DFT results

RPBE//rev-vdW-DF2 gives Al(CH₃)I* → AlI* + CH₃* on Mo(111) an activation barrier from the adsorbed reactant of 0.31 eV. optB88-vdW//rev-vdW-DF2 gives CH₂C(C)O* → CH₂* + CCO* on Ru(0001) (remark: the same calculation in rev-vdW-DF2 missed its lab check) an activation barrier from the adsorbed reactant of 0.61 eV.